Q: What does PET-OMat-S (machine-learned potential) give for Co1 Ni4 Pd6 Pt1 in Amm2, orthorhombic?
A: The bulk modulus B0 is 172 GPa.

Task: estimate the HISS result for CaCoGe in P4/nmm (at 6 GPa).
Answer: bulk modulus B0 101 GPa